Calculated properties

We ran r²SCAN on Be2GeO4 (space group I-42d) and found that its ρ is 4.21 g/cm³, its signed distance to the hull of all other phases (positive above) is 63 meV per atom and its E$_{coh}$ is 5.66 eV per atom. When Be2GeO4 (R-3) is measured, the density is 3.868 g/cm³.